Simulation summary

Zr4V3WFe4 (space group Amm2); r2SCAN meta-GGA; electric field gradient V$_{zz}$ at W -19.5 ×10²¹ V/m²; electric field gradient asymmetry η at the tungsten nucleus 0.60
Sr4SnSbO (space group Cmcm); r2SCAN+rVV10; electric field gradient V$_{zz}$ at O 3.69 ×10²¹ V/m²; electric field gradient asymmetry η at the oxygen nucleus 0.02; magnitude of the O quadrupole coupling constant 2.29 MHz; highest O NQR frequency 0.686 MHz
CrMn$_{2}$B$_{4}$ (space group Immm, #71); r2SCAN meta-GGA; electric field gradient V$_{zz}$ at Cr -2.29 ×10²¹ V/m²; electric field gradient asymmetry η at the chromium nucleus 0.69; magnitude of the Cr quadrupole coupling constant 8.31 MHz; highest Cr NQR frequency 4.47 MHz; electric field gradient V$_{zz}$ at Mn -0.65 ×10²¹ V/m²; electric field gradient asymmetry η at the manganese nucleus 0.40
TaNb$_{6}$Sb (space group Pm-3, #200); r2SCAN meta-GGA; electric field gradient V$_{zz}$ at Ta 0.00 ×10²¹ V/m²; electric field gradient V$_{zz}$ at Nb -11.2 ×10²¹ V/m²; electric field gradient asymmetry η at the niobium nucleus 0.53; magnitude of the Nb quadrupole coupling constant 86.6 MHz; highest Nb NQR frequency 14.1 MHz; electric field gradient V$_{zz}$ at Sb 0.00 ×10²¹ V/m²
CrMn$_{3}$Co$_{4}$ (space group I4/mmm, #139); r2SCAN meta-GGA; electric field gradient V$_{zz}$ at Cr 0.40 ×10²¹ V/m²; electric field gradient asymmetry η at the chromium nucleus 0.00; magnitude of the Cr quadrupole coupling constant 1.44 MHz; highest Cr NQR frequency 0.718 MHz; electric field gradient V$_{zz}$ at Co 1.66 ×10²¹ V/m²; electric field gradient asymmetry η at the cobalt nucleus 0.71
Hf$_{3}$Pt$_{4}$Zn$_{2}$ (space group C2/m, #12); r2SCAN meta-GGA; electric field gradient V$_{zz}$ at Zn -3.07 ×10²¹ V/m²; electric field gradient asymmetry η at the zinc nucleus 0.14; magnitude of the Zn quadrupole coupling constant 9.05 MHz; highest Zn NQR frequency 2.70 MHz
NaNiCo$_{2}$F$_{8}$ (space group Cmmm, #65); r2SCAN+U; electric field gradient V$_{zz}$ at Na 0.68 ×10²¹ V/m²; electric field gradient asymmetry η at the sodium nucleus 0.28; magnitude of the Na quadrupole coupling constant 1.72 MHz; highest Na NQR frequency 0.871 MHz; electric field gradient V$_{zz}$ at Ni 2.22 ×10²¹ V/m²; electric field gradient asymmetry η at the nickel nucleus 0.14
CsTlCaCl$_{6}$ (space group P312, #149); r2SCAN+rVV10; electric field gradient V$_{zz}$ at Cs -4.30 ×10²¹ V/m²; electric field gradient asymmetry η at the cesium nucleus 0.00; magnitude of the Cs quadrupole coupling constant 0.356 MHz; highest Cs NQR frequency 0.076 MHz; electric field gradient V$_{zz}$ at Tl -1.29 ×10²¹ V/m²; electric field gradient asymmetry η at the thallium nucleus 0.00